Calculations on the gas-phase dissociative electron attachment e⁻ + MoCp2F2 → MoCpF2 + Cp⁻ with B2GP-PLYP-D3(BJ)//ωB97X-D3(BJ) (remark: not checked against measurements; a ground state's spin is unsure) yield a thermodynamic threshold (T = 0 K) of 1.08 eV. With LAK with a full core hole on r²SCAN geometries, we obtain for an O atom (neighbours Ga at 1.85 Å (which has 4 O), Zn at 2.05 Å (4 O), Zn at 2.13 Å (5 O), In at 2.15 Å (5 O); 3.01 Å from the defect) at an O vacancy (charge 0; the missing O was bonded to 1 In, 1 Ga and 1 Zn; nearest metals Ga at 1.8 Å, In at 2.1 Å, Zn at 2.4 Å, Ga at 2.8 Å and Ga at 3.2 Å) in am-InGaZnO4 (remark: such values missed their lab check; a learned potential made the glass; it may ionize in a larger cell) an O K-edge XANES onset shift (same atom, with defect minus without) of -0.06 eV and an E_centroid(with defect) − E_centroid(without defect) for the same atom's O K-edge absorption of 0.01 eV. With transition-state theory on optB88-vdW//r²SCAN+rVV10, we obtain for bis(acetylacetonato)dioxomolybdenum adsorbed on a full inhibitor layer of aniline (bound by aniline → C6H6N* + ½ H2; 2.6 per nm²), less one molecule per cell, on clean Mo(110) (slab cell with a surface area of 1.54 nm²) (remark: not checked against measurements; with estimated vibrations) an E_a(molecular desorption, 250 °C) in the Arrhenius rate law of 5.21 eV, a base-10 logarithm of the rate constant for desorption of the intact molecule in s⁻¹ at 150 °C of -39.8, a base-10 logarithm of the rate constant for desorption of the intact molecule in s⁻¹ at 250 °C of -28.0 and a base-10 logarithm of the rate constant for desorption of the intact molecule in s⁻¹ at 350 °C of -19.9. Calculations on bis(ethylcyclopentadienyl)ruthenium adsorbed on a full inhibitor layer of methanesulfonic acid (bound by MeSO3H + OH* → CH3SO3* + H2O; 3.4 per nm²), less one molecule per cell, on a-SiO2 slab with 4.1 surface OH per nm² (1.45 nm² surface unit cell, gas-phase pressure of 10 Pa) with transition-state theory on optB88-vdW//r²SCAN+rVV10 (remark: not checked against measurements; one patch of a glass that a learned potential made; the slab has a lower form; with estimated vibrations) yield a base-10 logarithm of the equilibrium fractional coverage of the intact adsorbate at 250 °C, without reactions of -4.1. With TASK on r²SCAN geometries, we obtain for bulk SiGe (F-43m) in which 1.56% of the silicon sites are occupied by boron (impurity density 3.7×10²⁰ cm⁻³) (chemically ordered alloy, periodic neutral impurities, r2SCAN lattice of the undoped host, spin-orbit coupling neglected) (remark: the same calculation in HSE06 missed its lab check) a computed band gap change of the undoped host at the same hole concentration in a jellium background of 0.009 eV, a conductivity effective mass of the undoped host with an equal hole concentration in jellium of 0.273 m_e and a bare plasma frequency ω_p of the pristine host at equal hole density in a uniform neutralising background of 1.36 eV. Calculations on the aqueous conversion of [Bi(CH3N5)(OH)(H2O)5]²⁺ (distorted pentagonal bipyramidal, singlet, ligand bound by 1 ring N, protonated at ring N) to [Bi(CH3N5)(OH)(H2O)4]²⁺ (pentagonal pyramidal, singlet, ligand bound by 1 ring N, protonated at ring N) (balanced by liquid water; ligand, in any protonation state: 5-aminotetrazolate) with r²SCAN-D4/SMD//B3LYP-D4 with no outer waters (remark: not checked against measurements) yield a ΔG⦵ at 25 °C of -0.4 kJ/mol. With optB88-vdW//r²SCAN+rVV10, we obtain for tetrakis(dimethylamido)hafnium adsorbed on a full inhibitor layer of 1,3-dimethylimidazol-2-ylidene (bound by IMe → C5H7N2* + ½ H2; 3.4 per nm²) on clean W(110) (slab cell with a surface area of 1.48 nm²) (remark: not checked against measurements) an energy change on adsorption of the intact molecule (negative if bound) of -0.88 eV. Calculations on a near-interface Si dangling bond with two O and one Si back-bonds at SiO2 on Si(110) (1.4 Å into the amorphous SiO2 from interface 1, total charge 0, reaction: Si• + H2 → Si-H + H) with RPBE (remark: one path at one site in one model; the released atom ends up bonded, not free; the same calculation in HSE06 missed its lab check) yield an energy of the reaction-path starting point relative to the neutral dangling bond and H2 at infinite separation of 0.38 eV, an energy at the top of the minimum-energy path relative to the unreacted neutral dangling bond and isolated H2 of 1.40 eV, a final-state energy relative to the isolated neutral dangling bond and gas-phase H2 of 0.46 eV and an E(separated products) − E(separated reactants) of 0.98 eV. With r²SCAN+rVV10, we obtain for a slab model of the orthorhombic Pca21 ZrO2 (011) surface (free-standing, 8 cation layers) (P ∥ c, OH⁻(ads) on the P+ face and H⁺(ads) on the P− face, 2 of each per 38 Å² cell) (remark: not checked against measurements; includes the effect of the field from its faces' net charge) a slab energy in excess of the bulk crystal and free H2O at 0 K, divided by the total area of both surfaces of 1.111 J/m2 and an energy with respect to the bulk monoclinic (P21/c) phase and isolated H2O at 0 K of 362.6 meV per cation. Calculations on clean p(2×2) Si(100) with tilted (buckled) surface dimers and adsorbed Cr(CO)6 (adsorbed as the whole molecule, 0.85 per square nanometre) with r²SCAN+rVV10 yield a deformation energy of the substrate of 0.47 eV, a deformation energy of the adsorbate of 2.52 eV, an E_int between the deformed adsorbate and surface of -3.70 eV and a ΔE_c,nl on adsorption (nonlocal dispersion term) of -0.44 eV. With rev-vdW-DF2, we obtain for the reaction Ru(dmpd)2* → Ru(dmpd)* + dmpd* on Ru(0001) (dmpd: 2,4-dimethylpentadienyl) (remark: the saddle is mainly another motion than the bond's breaking; further bonds break past the saddle) a Ru-C bond length in the transition state (breaking bond) of 2.24 Å, a modulus of the imaginary harmonic frequency of the transition structure on a rigid slab of 95 cm⁻¹, a q_Bader(ads) at the TS of -0.29 e and a ZPE(TS) − ZPE(reactant state) of -0.13 eV. With scalar-relativistic Hartree-Fock, we obtain for a neutral Ba atom interacting with a neutral Hg atom in vacuum (lowest-energy state found, with respect to the isolated atoms) (remark: not checked against measurements) a pair interaction energy at an interatomic distance of 0.9 Å of 595.9 eV, a pair interaction energy at an interatomic distance of 1 Å of 377.8 eV, a pair interaction energy at an interatomic distance of 1.1 Å of 242.5 eV, a pair interaction energy at an interatomic distance of 1.2 Å of 158.7 eV, a pair interaction energy at an interatomic distance of 1.3 Å of 106.1 eV and a pair interaction energy at an interatomic distance of 1.4 Å of 72.28 eV. With HISS, we obtain for Fe on Si's site in beta-Si3N4 (P63/m) (net spin 5 μB at charge -1 and 4 μB at charge -2) a mass-weighted displacement ΔQ between charge states -1 and -2 of 0.73 amu^½ Å and a peak atomic displacement for the -1/-2 charge-state pair of 0.07 Å. Calculations on the Mo/o-Hf0.5Zr0.5O2/Mo stack in short circuit ((001)-oriented Pca2_1 film, (110)-oriented metal) (8 cation planes thick, ordered alloy, bcc Mo strained to fit the film, abrupt single-domain model, polarization counted from cubic fluorite, with 1/6 O removed for each outermost cation at its top interface, polarized away from the top interface) with PBEsol on r²SCAN+rVV10 geometries (remark: the same calculation in HSE06 missed its lab check) yield an electron injection barrier at the electrode from which the polarization points away of 1.44 eV, an electron barrier height for polarization directed toward the interface of 1.19 eV, a depth of the valence-band maximum below the electrode Fermi level (P away from the interface) of 2.60 eV and a Schottky barrier for holes Φ_Bp (P toward the contact) of 2.85 eV. Calculations on a Zn atom (bonded to 5 O; to 4 O without the defect; 2.63 Å from the defect) at interstitial H (charge +1; as a hydroxyl; nearest metals Ga at 2.5 Å, Zn at 2.5 Å, Zn at 2.5 Å, Zn at 2.6 Å and Zn at 2.9 Å) in amorphous multicomponent oxide with In, Ga and Zn cations in a mole ratio of 1:1:4 with r²SCAN (remark: such values missed their lab check; a learned potential made the glass) yield a ⁶⁷Zn quadrupole coupling constant (C_Q) of 18.5 MHz and a η_Q of 0.69. With HSE06, we obtain for interstitial H near the interface of amorphous SiO2 on amorphous InGaZnO4 (0.3 Å into the amorphous SiO2 from interface 2, bonded to 1 O at charge +1, bonded to 1 In + 1 Zn at charge -1, Fermi level at the VBM of amorphous InGaZnO4, against H2 molecules) (remark: one site in one model; not checked against measurements) an E_form(q = -1) of 3.76 eV.